rSCAN gives ReMo3S8 (P-6m2) a density of states within about 0.4 eV of the Fermi energy of 0.241 states/eV per atom.
PBEsol gives Si8C7Ge (Pm) (+1% (100) biaxial strain) a density of states within about 0.4 eV of the Fermi energy of 0.079 states/eV per atom, an E_strain of 2.382 meV per atom and a mean in-plane normal stress in the tension-positive convention of 3.790 GPa.
LDA predicts that RbAgF3 (Pm-3m) (I4/mcm symmetry prior to optimization) has a density of states within about 0.4 eV of the Fermi energy of 0.253 states/eV per atom, a Hill-averaged shear modulus G_H of 21.75 GPa, an E_Hill of 59.96 GPa, an elastic tensor component C11 of 130.7 GPa, an elastic tensor component C12 of 57.75 GPa and an elastic tensor component C44 of 15.19 GPa.
PBE gives HfZr6TiN8 (P2/m) ([010] axis strained uniaxially by -3%) a density of states within about 0.4 eV of the Fermi energy of 0.323 states/eV per atom.
PBE predicts that MnFe2CoNi8 (Pmmm) has a density of states within about 0.4 eV of the Fermi energy of 0.797 states/eV per atom, a spin polarization near the Fermi level of -25.01 % and a maximum local spin moment of 3.087 Bohr magnetons.
PBE predicts that GeScInTe4 (F222) (remark: doubtful) has a density of states within about 0.4 eV of the Fermi energy of 0.416 states/eV per atom.
PBEsol gives LiV2O4 (Fd-3m) (+0.75% biaxial strain in the (001) plane) a density of states within about 0.4 eV of the Fermi energy of 0.634 states/eV per atom, a spin polarization near the Fermi level of 70.39 %, a maximum local spin moment of 1.006 Bohr magnetons, an E_strain of 0.719 meV per atom and a mean in-plane normal stress in the tension-positive convention of 1.581 GPa.
rev-vdW-DF2 predicts that Pt5SSe6Te3 (P3m1) (-0.5% (0001) biaxial strain) has a density of states within about 0.4 eV of the Fermi energy of 0.366 states/eV per atom, an E_strain of 0.549 meV per atom and a mean in-plane normal stress in the tension-positive convention of -0.815 GPa.